First-principles data

PBE+D3(BJ) run on NbWS₄ (P-6m2) finished: lattice constant a = 3.223 Å, lattice constant c = 11.99 Å, density = 6.234 g/cm³, mean distance to the nearest neighbour = 2.435 Å, mean distance from S to its 3 nearest neighbours = 2.435 Å